DFT results

Crystal & Space group & Theory & Absorption cross section per unit volume of a small sphere in water from 400 to 700 nm [μm²/μm³] & Absorption cross section per unit volume of a small sphere in water from 700 to 1350 nm [μm²/μm³] \\
\hline
Zr$_{2}$Pd$_{3}$Au & P4mm, tetragonal & DFT-r2SCAN & 9.3 & 8.3 \\
La$_{2}$IrIn & Cmcm, orthorhombic & DFT-r2SCAN & 18 & 6.9 \\
antiperovskite Tm$_{3}$InN & - & DFT-r2SCAN & 13 & 1.7 \\
Y$_{3}$PSe$_{2}$ & Immm, orthorhombic & DFT-r2SCAN & 20 & 21 \\